Simulation summary

Calculations on an atomically thin sheet of Hf<sub>2</sub>ZrS<sub>4</sub>Se<sub>2</sub> (Cm, monoclinic) (thickness of 2 layers) with MGGAC (remark: doubtful) yield a mean electron effective mass of 0.48 electron masses. Calculations on SrAs<sub>2</sub>S<sub>6</sub> (P-31m, trigonal) with DFT (r2SCAN) (remark: doubtful) yield a hole mass (harmonic mean over directions) of 1.724 m_e. With PET-MAD-S 1.6 (machine-learned potential), we obtain for Al on the Ga site in SrIn<sub>6</sub>Ga<sub>2</sub> (P4/mmm, tetragonal) (1 out of 8) a substitution energy of 0.4 eV. Calculations on MgSc<sub>3</sub>Ru<sub>2</sub>(110) surface (P4/mmm, tetragonal) (d<sub>slab</sub> = 9.1 Å) with DFT (r2SCAN) yield a surface energy of 1.7 J/m². Calculations on TiWGe2Si2 (F222) with vdW-DF3-opt2 yield a computed band gap of 0.0 eV. With LAK, we obtain for a neutral Rb interstitial in RbSiH3 (P21/m) (30-atom cell, from the pure elements) (remark: doubtful: it includes the strain energy of another functional's geometry) a formation energy of 1.8 eV. With DFT (PBEsol), we obtain for Ru<sub>3</sub>Rh<sub>3</sub>Co<sub>2</sub>(11-20) surface (R-3m, rhombohedral) (d<sub>slab</sub> = 6.6 Å) a mean distance to the nearest neighbour of 2.484 Å, a distance between the film's outermost nuclei of 5.136 Å and a shortest distance between two atoms of 2.353 Å. Calculations on Ge on the As site in AsOF (Cc, monoclinic) (1 out of 12) with r2SCAN+rVV10 yield a net spin moment of the cell of 1 μB. Calculations on HfZr<sub>3</sub>Ti<sub>2</sub>Ni<sub>2</sub> (I4mm, tetragonal) with PET-OMat-S (machine-learned potential) yield a volume of 18 Å³ per atom. Calculations on the (10-11) surface of ScCr6Ge6 (P6/mmm) (7.6 Å film) with DFT (r2SCAN) (remark: doubtful: the cells may be in different spin or electronic states, so their differences needn't come from the stated change) yield a surface energy of 1.3 J/m². Calculations on Ca<sub>2</sub>MgSe<sub>3</sub>(100) surface (Immm, orthorhombic) (d<sub>slab</sub> = 8.1 Å) with DFT (r2SCAN) yield an ionization potential of 4.8 eV. Calculations on In on the Mg site in MgAlB<sub>4</sub> (P6/mmm, hexagonal) (1 out of 4) with DFT (r2SCAN) yield a density of states within about 0.4 eV of the Fermi level of 0.083 states/eV per atom. With MS1, we obtain for CsIrS2 (P63/mmc, hexagonal) (remark: doubtful: it includes the strain energy of another functional's geometry) a formation energy of -0.6 eV per atom. Calculations on a neutral Se-on-Te antisite defect (site 3 of 3) in Sb<sub>2</sub>SeTe<sub>2</sub> (P-1, triclinic) (30-atom supercell, elemental reference states) with r2SCAN+D3(BJ) yield a formation energy of -0.3 eV. Calculations on post-perovskite CaIrO<sub>3</sub>(110) surface (d<sub>slab</sub> = 9.0 Å) with BLYP yield a work function of 4.3 eV. With DFT (PBEsol), we obtain for YZrZn<sub>2</sub>(110) surface (P4/mmm, tetragonal) (d<sub>slab</sub> = 7.2 Å) a density of states within about 0.2 eV of the Fermi level of 1.161 states/eV per atom.